Computed values

a Pca2_1 ZrO2 (010) slab in vacuum (4 cation layers) (polar axis c, with 2 H2O taken up on each face per 27 Å² cell) was studied in r²SCAN+rVV10 (remark: not checked against measurements; it may have no barrier to the lower form; only metastable), where its mean cation Bader charge in cation layer 1 (counted from the surface, mean of both faces) equals 2.69 e and its mean cation Bader charge in cation layer 2 (counted from the surface, mean of both faces) equals 2.68 e.